crystal & space group & case & theory & remark & result \\
\hline
YCo3Ni2 (10-10) & P6/mmm & - & DFT (r2SCAN) & - & surface energy 1.96 J/m2 \\
La5Bi3 & P63/mcm & - & DFT (PBEsol) & - & crystal density 8.31 g/cm^3; E_hull (compound itself excluded from the hull) -6 meV per atom; density of states at the Fermi energy 1.18 per eV per atom \\
NdInO3 perovskite & - & - & DFT (r2SCAN) & 4f moments left out & magnetic moment per atom 0.00 μB/atom \\
BiSc7In8Se16 & C2/m & - & DFT (r2SCAN) & - & E_form -1.24 eV atom⁻¹ \\
Pt15HgSi24 & P3m1 & - & DFT (r2SCAN) & - & crystal density 9.76 g/cm^3; E_hull (compound itself excluded from the hull) 73 meV per atom; cohesive energy (E_coh) 5.39 eV atom⁻¹; density of states at the Fermi energy 0.26 per eV per atom \\
Dy3Cu6Sn5 & Immm & - & RPBE & −1.49 eV and −1.79 eV on other faces & OH adsorption energy (RPBE) -1.36 eV \\
orthorhombic perovskite NaSbO3 (001) & - & - & DFT (r2SCAN) & - & IP 7.02 eV \\
MgIr3 & Imm2 & - & r2SCAN, harmonic & - & min ω_opt(Γ) (r2SCAN, < 0 if imaginary) 121 cm-1; highest Γ-point phonon frequency without LO-TO splitting (r2SCAN) 341 cm-1; minimum r2SCAN phonon frequency at cell-doubling zone-boundary points (negative if imaginary) 72 cm-1; frequency of the most unstable phonon mode from r2SCAN (negative, or 0 if all modes are stable) 0 cm-1; phonon cutoff frequency from r2SCAN 400 cm-1; centre of gravity of the r²SCAN vibrational density of states 186 cm-1 \\
NASICON-type RbZr2(AsO4)3 & - & - & DFT (r2SCAN) & - & r2SCAN high-frequency relative permittivity 3.03 \\
V5SiC2 (011) & Immm & - & DFT (r2SCAN) & - & vacuum work function 4.06 eV \\
ZrPt8 & I4/mmm & face: (3 0 1), rich: Pt & DFT (r2SCAN) & - & surface formation energy of the most stable termination of the (301) facet at the upper limit of the platinum chemical potential 1.65 J/m2; WF of the (301) termination with the lowest surface energy at the Pt-rich chemical potential limit 5.64 eV \\
Cu3ZrSe3 & R-3 & - & r2SCAN+rVV10 & - & volume 18.3 Å3/atom \\